Q: What does B3LYP-D4/C-PCM give for the Si–H bond-breaking reaction in the aqueous acid hydrolysis of SiF$_{3}$-H by H$_{3}$O⁺ (extra explicit waters: 3, etchant: 1 M, mechanism: associative) (remark: this method missed its lab check; probably too high, as the hydronium must stay beside the bond)?
A: The ΔG(lower → upper point) at T = 25 °C using the barrier-determining pair from ωB97M-V is 121.7 kJ/mol.

Task: estimate the r2SCAN on HSE06 geometries result for Ru on the Zr site in monoclinic zirconium dioxide (charge 0, spin 1, about C1 symmetry, nucleus: Zr with 7 O at 2.05 to 2.26 Å, 3.17 Å from the atom with the most spin) (remark: hardly checked against measurements for such a metal; the isotropic part is numerically unsure by about 3 MHz; the isotropic part lacks core polarization; in a test radical the isotropic part was over 25% off the all-electron value).
Answer: isotropic component of the ⁹¹Zr hyperfine tensor -9.95 MHz

Q: What does PBE0-D3(BJ)//ωB97X-D3(BJ) give for the product adduct in the gas-phase ligand-exchange reaction of Ru(CH$_{3}$)$_{2}$Cl$_{2}$ with Al(CH$_{3}$)$_{3}$ to give Ru(CH$_{3}$)$_{3}$Cl and Al(CH$_{3}$)$_{2}$Cl (triplet spin state) (remark: not checked against measurements)?
A: The relative enthalpy at 298 K (vs. separated reactants) is -157.7 kJ/mol.

Task: estimate the ωB97M-V/SMD//B3LYP-D4 with no outer waters and a literature proton hydration energy result for the aqueous equilibrium [Y(C4H4O6)(H2O)5]⁺ + H2O ⇌ [Y(C4H3O6)(H2O)6] + H⁺ (ligand, in any protonation state: L-tartrate) (remark: this method missed its lab check; the method's mean absolute error on like measurements is 4.1 log units).
Answer: acidity constant pK_a at 25 °C 10.0 and standard molar Gibbs energy of reaction at 25 °C 56.9 kJ/mol

Task: estimate the DD-PBE0 on HSE06 geometries result for the Al-Ti pair ($\mathrm{Al_{Mg}}$–$\mathrm{Ti_{Mg}}$) in magnesium oxide (Fm$\bar{3}$m, no. 225) (charge +1, spin 1, about C2v symmetry, nucleus: O with 1 Al at 1.96 Å, 4 Mg at 2.08 to 2.30 Å and 1 Ti at 2.16 Å, 2.16 Å from the atom with the most spin, mean of 2 alike).
Answer: ¹⁷O isotropic hyperfine coupling constant 1.43 MHz, ¹⁷O dipolar hyperfine coupling T (A∥ = a$_{iso}$ + 2T) 1.00 MHz, nuclear quadrupole coupling constant of ¹⁷O -1.38 MHz and ∫(ρ↑ − ρ↓) dV over the atom's Voronoi cell 0.038 electrons

Q: What does HSE06 give for Rh at an interstitial site in diamond cubic silicon (charge +1, spin 1, about Td symmetry, nucleus: Si with 4 Si at 2.35 to 2.36 Å, 4.54 Å from the atom with the most spin, mean of 12 alike) (remark: the isotropic part lacks core polarization)?
A: The isotropic part of the ²⁹Si hyperfine tensor is -6.80 MHz and the ²⁹Si anisotropic hyperfine parameter b (with A∥ = a + 2b) is -1.48 MHz.

Task: estimate the HISS result for the Nb-Si pair ($\mathrm{Nb_{Hf}}$–$\mathrm{Si_{Hf}}$) in m-hafnia (spin magnetic moments of 2 and 1 μB in charge states -1 and -2, respectively, metastable in charge state -2) (remark: from an extrapolated curve; such barriers missed their lab check, and real ones can be far lower).
Answer: Marcus electron-capture barrier, q = -1 0.12 eV

Task: estimate the RPBE on r2SCAN geometries result for vacancy-mediated migration of Li in rhodium silicide (Pnma, no. 62) (substitutional on the Si site, paired with a Si vacancy, b < a < c setting) (remark: not checked against measurements; activation energies built on it missed their lab check).
Answer: E$_{m}$ along [010] 0.66 eV, upper bound on the migration barrier for three-dimensional diffusion 1.54 eV and highest transition-state energy among the impurity hops, referenced to the ground-state impurity–vacancy complex 0.28 eV

Q: What does PBEsol ΔSCF on r2SCAN+rVV10 geometries give for a Cl atom (bonded to W, and to Cu of the surface; one of 2 alike) of intact adsorbed WCl5 on bare Cu(111) (coverage 1.14 per nm²) (remark: its lab check passed, but had no case like this; may be in another magnetic state)?
A: The Cl 2p3/2 binding energy (referenced to the Fermi level, calibrated to one measured line) is 198.36 eV.

Task: estimate the PBEsol ΔSCF on r2SCAN+rVV10 geometries result for an O atom (in C4H11O3Si; bonded to H and Si; accepting an H bond from O, donating an H bond to O) of the adsorbed product of the step O-Si(OEt)3* + H2O → O-Si(OH)(OEt)2* + EtOH (earlier: Si(OEt)4 binds at O-H and loses OEt as EtOH) on non-crystalline InGaZnO$_{4}$ carrying 6.9 OH per nm² of surface (coverage 0.86 × 10¹⁴ cm⁻²) (remark: its lab check passed, but had no case like this; one small patch, and a learned potential made the glass; the surface is metastable, as it has a lower form; the product may have lower forms).
Answer: O 1s core-level binding energy (CLBE, from the surface's pre-adsorption vacuum level, aligned to one measured peak) 536.36 eV and binding energy offset of the oxygen 1s photoemission peak from the substrate's own peak 1.71 eV

Q: What does transition-state theory on r2SCAN+rVV10 give for the reaction BCl3(g) → BCl2* + Cl* (dissociative adsorption) at two bonded surface atoms (bare Ge and bare Ge) on otherwise hydrogen-terminated Ge(110) surface (cell cross-section 1.36 nm² parallel to the surface) (remark: this method missed its lab check on barriers; a barrierless path may exist)?
A: The common logarithm of the barrier-crossing frequency per free site, in s⁻¹, from the gas at 1 Torr and 300 °C is 3.6, the common logarithm of the barrier-crossing frequency per free site, in s⁻¹, from the gas at 1 Torr and 400 °C is 3.4, the common logarithm of the barrier-crossing frequency per free site, in s⁻¹, from the gas at 1 Torr and 500 °C is 3.2, the log10 of the rate constant in s⁻¹ from the adsorbed state at 300 °C is 11.4, the log10 of the rate constant in s⁻¹ from the adsorbed state at 400 °C is 11.5 and the log10 of the rate constant in s⁻¹ from the adsorbed state at 500 °C is 11.6.

Task: estimate the r²SCAN result for V_O with added H near the a-ZrO$_{2}$/a-Al$_{2}$O$_{3}$ interface (a-Al$_{2}$O$_{3}$ side of interface 1, d = 5.2 Å) (remark: one site in one model; the glass itself may hold the carrier; includes a wider rearrangement of the stack; its depth differs with its charge; the same calculation in HSE06 missed its lab check).
Answer: E(+1/-1) − E$_{V}$, with E$_{V}$ of amorphous ZrO$_{2}$ 3.63 eV

Q: What does RPBE//rev-vdW-DF2 give for dissociation of adsorbed TiO into adsorbed Ti and adsorbed O on N/Ti-terminated TiN(100)?
A: The activation barrier relative to the adsorbed reactant is 2.17 eV.

Q: What does r2SCAN+rVV10 + spin-orbit coupling give for an adsorbed nickel atom on freestanding single-layer arsenene (β phase) (remark: such values missed their lab check)?
A: The transition level ε(0/-1) measured from the VBM is 1.89 eV, the transition level ε(0/-1) measured down from the CBM is -0.09 eV and the (0/-1) charge transition level relative to the vacuum level is -3.66 eV.

Task: estimate the HSE06 on r2SCAN+rVV10 geometries result for polar o-ZrO$_{2}$ co-doped on the cation sublattice with Sr (6.25%) and Ta (12.5%) (no applied stress, one quasirandom Zr$_{26}$Ta$_{4}$Sr$_{2}$O$_{64}$ supercell, lowest-energy route found for polarity inversion of 32 f.u., path unconstrained).
Answer: computed band-gap energy (at the transition state) 5.18 eV

Task: estimate the HSE06 result for Eu-doped, O-deficient tetragonal ZrO$_{2}$ (P42/nmc) with Eu on 12.5% of cation sites and compensating vacancies on 3.12% of O sites (relaxed lattice parameters and positions (zero stress), one Zr$_{28}$Eu$_{4}$O$_{62}$ SQS, no configurational averaging) (remark: not checked against measurements; the tetragonal cell is distorted, and is tetragonal only on average).
Answer: minimum pseudocubic lattice parameter 5.142 Å, intermediate-length cell edge in the pseudocubic setting 5.143 Å and max(a$_{pc}$, b$_{pc}$, c$_{pc}$) 5.170 Å

Task: estimate the PBE0-D3(BJ) on r2SCAN+rVV10 geometries result for the reaction Si-CH3 + H2S → Si-SH + CH4 of one molecule with one Si-CH3 bond in organosilicate glass (SiCOH) with one methyl group to three Si (modelled as Si30C10O55H30) (at one 1.84 Å bond picked for a low transition state, with the attacked Si bonded to 3 O and 1 C, and the leaving C to 3 H and 1 Si at angles of 109°, 111° and 112° to the bond) (remark: barely checked against measurements; the glass is a bond-switching model; probably about 0.2 eV too low, to judge by coupled cluster on molecules).
Answer: transition state energy E$_{TS}$ (referenced to the free gas and pristine glass) 2.02 eV and E$_{TS}$ − E(lowest state of the molecule beside the bond) 2.50 eV

Q: What does r²SCAN give for an H atom (of a hydroxyl; nearest O at 0.969 and 2.38 Å; its O has Zn at 1.97 Å (which has 4 O), Zn at 2.02 Å (4 O), Zn at 2.14 Å (4 O)) at interstitial H (charge -1; as a hydroxyl; nearest metals Zn at 2.5 Å, Zn at 2.6 Å, Zn at 2.7 Å, Zn at 2.8 Å and Zn at 2.9 Å) in indium zinc oxide (amorphous, 1 In per 2 Zn) (remark: such values missed their lab check, which had only other elements; a learned potential made the glass; it may ionize in a larger cell; metals trap two of the electrons, and in HSE06 such forms are almost never as stable as charge +1; includes a lasting rearrangement of the glass)?
A: The nuclear quadrupole coupling constant C_Q of ²H is 0.289 MHz and the EFG asymmetry parameter η is 0.04.

Task: estimate the HSE06 result for the C-Mg pair ($\mathrm{C_{N}}$–$\mathrm{Mg_{Al}}$) in wurtzite aluminum nitride (P6$_{3}$mc, no. 186) (charge 0, spin 1, about Cs symmetry, nucleus: N with 4 Al at 1.88 to 1.90 Å, 2.97 Å from the atom with the most spin, mean of 2 alike) (remark: the ground state is unsure).
Answer: ¹⁴N A-tensor eigenvalue of smallest magnitude 1.51 MHz, principal component of A(¹⁴N) with the second-largest magnitude 1.56 MHz, principal ¹⁴N hyperfine coupling constant of largest magnitude 7.03 MHz and core contribution to A$_{iso}$(¹⁴N) -1.67 MHz

Task: estimate the LAK on r2SCAN geometries result for an O atom (bonded to 4 In; 3.80 Å from the defect) at an O vacancy (charge 0; the missing O was bonded to 3 In; nearest metals In at 1.9 Å, In at 2.0 Å, In at 2.3 Å, In at 2.5 Å and In at 3.4 Å) in amorphous In2O3 (remark: such values missed their lab check; a learned potential made the glass; it may ionize in a larger cell; includes a lasting rearrangement of the glass; the sign means little, as η is near 1).
Answer: ¹⁷O NMR quadrupolar coupling parameter C_Q 2.55 MHz

Q: What does RPBE give for scandium nitride (Fm$\bar{3}$m, no. 225) (pure shear stress on the (111) plane in the [11$\bar{2}$] direction) (remark: not checked against measurements; in r2SCAN an instability sets in before the peak)?
A: The engineering shear strain γ at the ideal shear strength is 42 %.

Q: What does ωB97X-D3(BJ) give for WClF$_{5}$ + HCl → WCl$_{2}$F$_{4}$ + HF (gas-phase protonolysis)?
A: The new W–Cl bond length in the first product is 2.27 Å, the Mayer bond index for the W-Cl bond formed in the first product is 1.14, the Hirshfeld partial charge on the W atom of the first product is 0.84 e, the H–F internuclear separation for the new bond in the second-listed product is 0.93 Å and the Mayer bond order of the new H-F bond in the second product is 0.97.

Task: estimate the LDA on r2SCAN+rVV10 geometries result for a free-standing (001) film of 10 cation layers cut from rutile (P42/mnm) TiO2 (2×2 cell, with 3 × (O added as a peroxide) on each face per 84 Å² cell) (remark: not checked against measurements).
Answer: surface energy γ (mean of both faces, relative to the crystal and free O2 at 0 K) 1.54 J m-2, reaction energy per O added to the bare film as a peroxide from O$_{2}$ (negative if favourable) -0.080 eV and abs. face-to-face vacuum-level offset 0.01 eV

Task: estimate the r²SCAN result for V_O with added S near the a-HfO$_{2}$/a-In$_{2}$O$_{3}$ interface (a-In$_{2}$O$_{3}$ side of interface 1, d = 0.6 Å) (remark: one site in one model; one charge is only metastable; the glass itself may hold the carrier; the passivant doesn't stay bonded at the defect; includes a wider rearrangement of the stack; the same calculation in HSE06 missed its lab check).
Answer: E(+6/+4) − E$_{V}$, with E$_{V}$ of amorphous In$_{2}$O$_{3}$ 1.32 eV

Task: estimate the rev-vdW-DF2 result for an adlayer of dmap on Al-terminated NiAl(100) (1.49 nm² cell, dmap: 1-dimethylamino-2-propoxide) (remark: not checked against measurements).
Answer: E$_{form}$ per adsorbate (average), coverage 4.7 nm⁻², gas-phase references CH$_{4}$, H$_{2}$O, NH$_{3}$ and H$_{2}$ 2.99 eV

Task: estimate the r2SCAN on r2SCAN+rVV10 geometries result for an O atom (bonded to H, and to 2 Pt of the surface) of intact adsorbed OH on adsorbate-free Pt (111) facet (coverage 0.94 × 10¹⁴ cm⁻²).
Answer: Bader effective charge of oxygen in the ground state -0.99 e, QTAIM charge of O in the presence of the core hole, including the hole's charge -0.79 e and screening electrons gained by the adsorbate with the core hole (Bader count, which overstates charge transfer) 0.61

Task: estimate the HSE06 (partly with r2SCAN force constants) + T-matrix and Boltzmann transport result for La on the B site in boron nitride (F$\bar{4}$3m, no. 216) (charge state +2, free-carrier scattering neglected) (remark: the same calculation in r2SCAN missed its lab check on dopants that give free carriers; the defect's scattering is probably a little low; from a small supercell, whose images affect the defect strongly).
Answer: κ$_{lat}$(300 K) at a defect concentration of 1×10¹⁷ cm⁻³ 896 W/mK, κ$_{L}$ at room temperature with 1 × 10¹⁸ defects/cm³ 845 W/mK, phonon contribution to the thermal conductivity at room temperature with 1 × 10¹⁹ defects per cm³ 644 W/mK and lattice heat conductivity for 1 × 10²⁰ defects per cubic centimetre at room temperature 261 W/mK

Q: What does r²SCAN give for GaAlAs$_{2}$ (P-4m2) at a substitutional Zn doping level of 1.4×10²¹/cm³ (12.5% of Ga positions) (chemically ordered alloy, periodic neutral impurities, r2SCAN lattice of the undoped host, spin-orbit coupling neglected) (remark: not checked against measurements)?
A: The E$_{F}$ depth below E$_{V}$ (undoped host in the RBA, same hole density p) is 0.287 eV and the N(E$_{F}$) of the undoped host with rigid bands at the same hole concentration is 7.6e+21 per eV per cm³.

Task: estimate the r2SCAN on r2SCAN+rVV10 geometries result for 2H-MoSe2 (P63/mmc) with F on 1% of the Se sites (3.2×10²⁰ cm⁻³) (bulk layered crystal, periodic array of neutral dopants, at the undoped r2SCAN+rVV10 lattice, site symmetry m, no spin-orbit coupling) (remark: not checked against measurements; another form is close in energy, and other methods may prefer it; other states lie between the host-like edges).
Answer: computed doping-induced band gap change between the host-like band edges 0.003 eV

Task: estimate the DD-PBE0 on HSE06 geometries result for Sn on the Y site in cubic yttria (charge 0, spin 1/2, on the Y site with 6 O at a mean 2.28 Å, about S6 symmetry, nucleus: Sn with 6 O at 2.27 to 2.28 Å, part of the defect and with the most spin) (remark: this charge is never the stable one).
Answer: ∫(ρ↑ − ρ↓) dV over the atom's Voronoi cell 0.348 electrons

Q: What does r²SCAN give for S on O's site next to Zr on Si's site in α-quartz SiO2 (P3221) (charge +2)?
A: The Bader charge of one O atom 3.6 Å from the defect center is -1.61 e, the Bader charge of one O atom 3.7 Å from the defect center is -1.60 e, the Bader charge of one O atom 3.9 Å from the defect center is -1.60 e, the Bader charge of one O atom 4.0 Å from the defect center is -1.59 e, the ⟨q$_{Bader}$⟩ over 2 O atoms at 4.1 Å from the defect centre is -1.61 e and the Bader charge of one O atom 4.2 Å from the defect center is -1.60 e.

Q: What does HSE06 give for the Mn-F pair ($\mathrm{Mn_{Ga}}$–$\mathrm{F_{i}}$) in wurtzite gallium nitride (charge +1, spin 1, about Cs symmetry, nucleus: Ga with 4 N at 1.93 to 1.98 Å, 3.23 Å from the atom with the most spin, mean of 2 alike) (remark: may be spin-contaminated; the isotropic part lacks core polarization)?
A: The ⁶⁹Ga principal hyperfine coupling constant (smallest in magnitude) is 35.2 MHz, the ⁶⁹Ga principal hyperfine coupling constant (second largest in magnitude) is 36.1 MHz and the ⁶⁹Ga principal hyperfine coupling constant (largest in magnitude) is 38.3 MHz.